HSE06-D3(BJ)//r2SCAN+rVV10 gives the reaction C4H4N* + H2 → pyrrole + H* at a full inhibitor layer of pyrrole (bound by pyrrole + OH* → C4H4N* + H2O; 2.7 per nm²) on OH-terminated amorphous Al<sub>2</sub>O<sub>3</sub> (7.2 OH nm⁻²) (surface cell area 1.11 nm²) (remark: r2SCAN+rVV10 missed its lab check on layers' densities and losses; a higher saddle may lie on the way; one patch of a glass that a learned potential made; the slab has a lower form) an activation barrier from the adsorbed state of 1.68 eV and an E<sub>TS</sub> − E(separated reactants) of 1.56 eV.
rev-vdW-DF2 gives the reaction cyclo[C(CHCH2)CCCHCH]* → cyclo[C(CHCH)CCCHCH]* + H* on Ru(10-15) (remark: not checked against measurements) a surface reaction energy ΔE, each adsorbate in its own cell of -0.21 eV.
rev-vdW-DF2 predicts that C<sub>6</sub>H<sub>6</sub> adsorbed on Mo(110) with an O precoverage of 10.7 nm⁻² (supercell area of 1.12 nm²) (remark: the layer rearranges into a higher form than its reference, and a lower one may exist; the layer has a lower arrangement that the search missed) has a shortest C–Mo bond length between adsorbate and surface of 2.37 Å and a max. C-C bond length (adsorbate) of 1.46 Å.
r2SCAN predicts that an In atom (bonded to 4 O and 1 H; to 5 O without the defect; 2.00 Å from the defect) at an O vacancy holding two H (charge +2; as one H on metal and a hydroxyl; the missing O was bonded to 4 In; nearest metals In at 2.3 Å, In at 2.3 Å, In at 2.3 Å, In at 2.6 Å and Ga at 3.6 Å) in low-density amorphous structure of InGaZnO<sub>4</sub> at 5.53 grams per cubic centimetre (remark: such values missed their lab check, which had only other elements; a learned potential made the glass) has a nuclear quadrupole interaction constant C_Q(¹¹⁵In) of -211 MHz and a η<sub>Q</sub> of 0.69.